Calculated properties

Crystal, Space group, Case, Theory, Remark, Result
monoclinic Se7TaTeZr3, No. 8, "2D slab, 2-layer slab", rVV10, -, vacuum work function 5.11 eV
AuCoF6, -, "Rh substituting for Co in a sheet, 1 in 4", GGA-PBEsol, -, total magnetic moment per cell 12 μ_B; maximum atom-resolved spin moment 2.811 μ_B
tetragonal Cl2FHSr2, No. 115, "sulfur dopant on a chlorine site, site fraction 1/16", r²SCAN, doubtful: two programs disagree under PBEsol, maximum atom-resolved spin moment 0.677 μ_B
Ba2AuP, R-3m, -, r²SCAN, -, volume 36.8 A^3/atom